r2SCAN run on a-InGaZnO₄ model prepared by cooling at 3 K/ps, O atom (bonded to 3 In; to 3 In and 1 Ga without the defect; 2.63 Å from the defect) at an O vacancy (charge +2; the missing O was bonded to 1 In, 1 Ga and 1 Zn; nearest metals Zn at 2.2 Å, Ga at 2.5 Å, In at 2.7 Å, Ga at 3.2 Å and In at 3.4 Å) (remark: not checked against measurements; a learned potential made the glass; without the cell's charged background, about 0.2 eV higher per unit of positive charge; with the core hole its sign may differ) finished: O 1s BE shift (initial state only) vs. mean O BE of the defect-free film = 0.22 eV, initial-state ΔBE(O 1s) vs. the same atom without the defect = -0.10 eV